First-principles data

We ran r2SCAN on interstitial K in Si2CN4 (space group Aea2) (remark: this charge state isn't settled) and found that its distance from the K atom to its nearest neighbour, N (charge -1) is 2.61 Å and its distance from the K atom to its nearest neighbour, N (charge -3) is 2.67 Å.
We ran HSE06 on K on B's site in BN (space group F-43m) and found that its distance from the K atom to its nearest neighbour, N (charge +2) is 2.02 Å, its displacement of the K atom from the lattice site (charge +2) is 0.01 Å, its distance from the K atom to its nearest neighbour, N (charge +1) is 1.96 Å, its displacement of the K atom from the lattice site (charge +1) is 0.22 Å, its distance from the K atom to its nearest neighbour, N (charge 0) is 1.91 Å and its displacement of the K atom from the lattice site (charge 0) is 0.34 Å.